Simulation summary

* VRuRh6 in P4/mmm, 99Ru Mössbauer spectrum: DFT (r2SCAN) isomer shift against Ru metal (Ru) -0.06 mm/s, quadrupole coupling (Ru) 0.08 mm/s, field gradient Vzz (Ru) 1.01 ×10²¹ V/m², field gradient's asymmetry (Ru) 0.00
* Mg2Al3Si2 in C2/m: DFT (r2SCAN) field gradient Vzz (Mg) -0.57 ×10²¹ V/m², field gradient's asymmetry (Mg) 0.23, quadrupole coupling size (Mg) 2.73 MHz, highest NQR line (Mg) 0.809 MHz, field gradient Vzz (Si) 0.82 ×10²¹ V/m², field gradient's asymmetry (Si) 0.23
* KPb2Br5 in I4/mcm: r²SCAN+rVV10 bulk modulus 22 GPa
* SrNi5Si3 in Cmcm: DFT (r2SCAN) permittivity at 633 nm (ε1) -5.1, permittivity at 633 nm (ε2) 19
* Hf2WNi in P4/mmm: DFT (r2SCAN) unscreened plasma energy of free electrons 5.10 eV, least unscreened plasma energy over polarisations 4.38 eV, lowest plasmon 12.67 eV, plasmonic quality −ε1/ε2 at 633 nm 0.14, sunlight absorbed by an opaque piece 40 %, daylight through a 10 nm film 25 %
* Cr3Ni in Cmmm: DFT (r2SCAN) permittivity at 633 nm (ε1) 7.7, permittivity at 633 nm (ε2) 29
* Ba2MgAg3 in Fmmm: DFT (r2SCAN) resistivity times mean free path along worst axis 27.3 ×10⁻¹⁶ Ω m²
* LaRuGa4 in Pmma: DFT (r2SCAN) plasma frequency 3.43 eV, rms Fermi velocity 4.78 ×10⁵ m/s, resistivity times mean free path 20.9 ×10⁻¹⁶ Ω m², lowest plasma frequency 2.95 eV, highest plasma frequency 4.13 eV, resistivity times mean free path along best axis 14.8 ×10⁻¹⁶ Ω m²
* Ag2Nb4O7(SeO3)4 in P-1: r²SCAN + SOC valence spin splitting 0.00 meV, valence spin splitting coefficient α 0.00 eV Å, conduction spin splitting 0.00 meV, conduction spin splitting coefficient α 0.00 eV Å
* FrBi2F7 in Cmmm: r²SCAN shifted to the HSE06 gap + SOC onset of direct absorption at 1 per μm 3.95 eV, theoretical onset above band gap 0.06 eV, onset of direct absorption at 10 per μm 4.00 eV, direct absorption at 589 nm 0.00 per μm, efficiency of an ideal solar cell 0.5 μm thick by direct absorption 0.0 %
* MnCr2V3(PO4)6 in P1: r²SCAN+U shifted to the HSE06 gap theoretical onset above band gap 0.00 eV, onset of direct absorption at 10 per μm 1.65 eV, direct absorption at 589 nm 0.16 per μm, efficiency of an ideal solar cell 0.5 μm thick by direct absorption 22.6 %
* SrAu2In2 in I4/mmm: DFT (r2SCAN) plasma frequency 5.85 eV, rms Fermi velocity 8.20 ×10⁵ m/s, resistivity times mean free path 12.4 ×10⁻¹⁶ Ω m², lowest plasma frequency 5.11 eV, highest plasma frequency 6.19 eV, resistivity times mean free path along best axis 10.9 ×10⁻¹⁶ Ω m²
* C12H18MoN4O4 in Cc: r²SCAN+rVV10 shifted to the HSE06 gap onset of direct absorption at 1 per μm 4.60 eV, theoretical onset above band gap 0.00 eV, onset of direct absorption at 10 per μm 4.99 eV, direct absorption at 589 nm 0.00 per μm, efficiency of an ideal solar cell 0.5 μm thick by direct absorption 0.0 %
* Rb3CdFe2F9 in C2: hybrid DFT (HSE06) sizes of the largest moments within atomic spheres (Fe) 3.45 μB
* C15H9Cl2NO3 in P-1: r²SCAN+rVV10 shifted to the HSE06 gap refractive index at 589 nm (at 19° from a) 1.58, refractive index at 589 nm (at 37° from c) 2.07, refractive index at 589 nm (at 37° from b) 2.55
* CuClF2 in P-1: r²SCAN+rVV10 mean Bader charge (Cu) 1.38 e, mean Bader charge (Cl) 0.02 e, mean Bader charge (F) -0.70 e
* Cr3AlB4 in Pmmm: DFT (r2SCAN) nearest neighbours (B–B) 1.73 Å, nearest neighbours (Cr–B) 2.14 Å, nearest neighbours (Al–B) 2.23 Å
* Sr3Ca3As4P2 in P-62m: r²SCAN+rVV10 nearest neighbours (P–P) 2.33 Å, nearest neighbours (As–As) 2.48 Å, nearest neighbours (Ca–As) 3.03 Å, nearest neighbours (Sr–P) 3.04 Å
* La2Pd6AlB in R-3m: DFT (r2SCAN) quadrupole coupling size (Pd) 156 MHz, highest NQR line (Pd) 42.3 MHz, field gradient Vzz (Al) -4.39 ×10²¹ V/m², field gradient's asymmetry (Al) 0.00, quadrupole coupling size (Al) 15.6 MHz, highest NQR line (Al) 4.67 MHz
* Ba4Cu3SnO9 in Pm-3n: DFT (r2SCAN) bulk over shear modulus 2.10, longitudinal sound speed 5.54 km/s, transverse sound speed 2.99 km/s, mean sound speed 3.34 km/s, Debye temperature 403 K, minimum lattice thermal conductivity 1.1 W/(m K)
* HfMnP in Pnma: DFT (r2SCAN) quadrupole coupling size (Mn) 12.8 MHz, highest NQR line (Mn) 3.49 MHz, field gradient Vzz (P) 1.74 ×10²¹ V/m², field gradient's asymmetry (P) 0.79
* CaLaPd4Ga2 in P-6m2: DFT (r2SCAN) mean Bader basin volume (Ca) 13.7 Å³, mean Bader basin volume (La) 22.0 Å³, mean Bader basin volume (Pd) 22.2 Å³, mean Bader basin volume (Ga) 17.5 Å³
* Ba2PdCu3Ge4 in P-4m2: DFT (r2SCAN) interband ε2 (0.5 eV) 57, interband ε2 (0.75 eV) 36, interband ε2 (1 eV) 29, interband ε2 (1.25 eV) 26, interband ε2 (1.5 eV) 16, interband ε2 (2 eV) 11
* MgHg4S5 in I-4m2: r²SCAN+rVV10 bulk over shear modulus 4.29, longitudinal sound speed 3.50 km/s, transverse sound speed 1.48 km/s, mean sound speed 1.67 km/s, Debye temperature 170 K, minimum lattice thermal conductivity 0.42 W/(m K)